First-principles data

ordered Ta0.5Nb0.5C (space group R-3m, #166), Mo_{Nb}, 1 out of 7 by AM05 → DOS near E_F (about ±0.4 eV) 0.339 states/eV per atom
CuO (space group P42/mmc, #131) by GGA-PBE → DOS near E_F (about ±0.4 eV) 0.556 states/eV per atom